HISS gives Ca substituting for Na in NaLi2LaBi2 [C2/m] (1 in 4) (remark: doubtful) a net magnetic moment of the simulation cell (spin only) of 0.500 μB and a highest spin magnetic moment among all atomic sites of 0.055 μB.
GGA-PBEsol predicts that a neutral Cl-on-Mn antisite in CsMnCl3 [Pm-3m] (30-atom cell) has a net magnetic moment of the simulation cell (spin only) of 2 μB and a highest spin magnetic moment among all atomic sites of 4.232 μB.
GGA-PBEsol gives a neutral Te-on-Ag antisite in Rb5AgO2Te [P4/mmm] (36-atom cell) a net magnetic moment of the simulation cell (spin only) of 1 μB and a highest spin magnetic moment among all atomic sites of 0.228 μB.
optB86b-vdW predicts that an As atom occupying a Se lattice site (site 2 of 9) in a sheet of HfSSe9Sn4 (site fraction 1/18) (remark: doubtful) has a net magnetic moment of the simulation cell (spin only) of 0.333 μB and a highest spin magnetic moment among all atomic sites of 0.085 μB.